First-principles data

Calculations on orthorhombic Au₂Cs₃I [Immm] with PET-OMat-S (machine-learned potential) yield a volume of 55 Å³/atom.
With vdW-DF-cx, we obtain for LaSnSbO6 [P312] a volume of 15 Å³/atom.
With LDA, we obtain for cubic CuPd₇ [Fm3̄m] a volume of 14 Å³/atom.
With PBEsol, we obtain for cubic RhAgK₂F₆ [Fm3̄m] a volume of 16 Å³/atom.